| compound | symmetry | theory | electronic DOS in a window of about ±0.2 eV centered on the Fermi energy [states/eV per atom] | Fermi-surface average of v$_{F}$ [10⁵ m/s] |
|---|---|---|---|---|
| 1T-hafnium ditelluride | P$\bar{3}$m1 | DFT-LDA | 0.316 | 5.624 |